{"compound": "low-density non-crystalline InGaZnO4 (mass density 5.53 g/cm³)", "system": "In atom (bonded to 5 O; to 6 O without the defect; 2.58 Å from the defect) at an O vacancy holding two H (charge +2; as one H on metal and a hydroxyl; the missing O was bonded to 2 In, 1 Ga and 1 Zn; nearest metals Ga at 1.7 Å, Zn at 2.0 Å, In at 2.6 Å, In at 2.9 Å and Ga at 3.1 Å)", "method": "DFT (r2SCAN)", "remark": "such values missed their lab check, which had only other elements; a learned potential made the glass", "¹¹⁵In quadrupolar coupling constant C_Q [MHz]": 170, "EFG tensor asymmetry": 0.31}